Calculated properties

With r²SCAN+rVV10, we obtain for the band of the Si-O stretch of OH bonded to Hf and Si (one mode per cell) at the reacting site after the step O-H* + Hf(OMe)4 → O-Hf(OMe)3* + MeOH on OH-terminated α-cristobalite SiO2(101) with 4.9 single Si-OH groups per nm² (1.6 nm² cell) (remark: not checked against measurements; the product may have lower forms) an integrated IR absorption intensity per cell, polarised along the surface normal of 44 km/mol.